First-principles data

1. interface between fcc Cu(111) and hcp Ru(0001) with 6.8 interfacial oxygen atoms per nm², bottom-to-top order, 13:12 surface-cell match, maximum strain 1.4%, 16° twist between close-packed rows of successive crystals: RPBE (remark: the same calculation in r2SCAN missed its lab check; an idealized interface; the parted faces rebuild; a lower structure may exist) W$_{sep}$,min 0.96 J/m²
2. BCC Mo asymmetric tilt GB (Σ3, GB planes (44$\bar{5}$)/($\bar{2}$$\bar{2}$7), tilt axis [1$\bar{1}$0]): RPBE (remark: not checked against measurements) ideal work of separation 4.91 J/m²
3. the Σ57 (445)[1-10] symmetric tilt grain boundary in CsCl-type NiAl: DFT (r2SCAN) (remark: not checked against measurements; the cut leaves faces that lie above the crystal's plain ones) ideal work of separation 3.72 J/m²
4. Σ19 [1$\bar{1}$0] symmetric tilt boundary on (331) planes in face-centered cubic Cu: DFT (r2SCAN) (remark: not checked against measurements) ideal work of separation 2.73 J/m²
5. Σ17 (530)[001] symmetric tilt grain boundary in C11b WSi2: DFT (r2SCAN) (remark: not checked against measurements) ideal work of separation 3.38 J/m²
6. the Σ21 (4-21)[11-2] symmetric tilt grain boundary in fcc Al: DFT (r2SCAN) (remark: not checked against measurements) ideal work of separation 1.66 J/m²
7. bcc Mo(110) / 3.1 O atoms per nm² / hcp Ru(0001) junction, bottom-to-top order, 14:15 surface-cell match, maximum strain 1.4%, 11° twist between close-packed rows of successive crystals: RPBE (remark: the same calculation in r2SCAN missed its lab check; an idealized interface) W$_{sep}$,min 3.15 J/m²
8. (111)-oriented CoSi$_2$–F–CoSi$_2$ sandwich with Si-terminated CaF2-structure leads and 11.4 interlayer atoms per nm², lower layer first, close-packed directions parallel, aligned electrodes: RPBE (remark: the same calculation in r2SCAN missed its lab check; an idealized interface; a small or negative work is unsure; a lower structure may exist) W$_{sep}$,min 0.02 J/m²
9. hcp Re (22$\bar{4}$1)[1$\bar{1}$00] symmetric tilt grain boundary: DFT (r2SCAN) (remark: not checked against measurements; a lower structure may exist; the work of separation may be too high; may not be converged) ideal work of separation 5.35 J/m²
10. hcp Ru (11$\bar{2}$5)[1$\bar{1}$00] symmetric tilt grain boundary: RPBE (remark: not checked against measurements) ideal work of separation 3.96 J/m²
11. Σ = 17 [001](410) symmetrical tilt boundary in diamond cubic germanium: DFT (r2SCAN) (remark: not checked against measurements) ideal work of separation 1.73 J/m²
12. the Σ27 (115)[1-10] symmetric tilt grain boundary in L12 Al3Sc: RPBE (remark: not checked against measurements) ideal work of separation 1.83 J/m²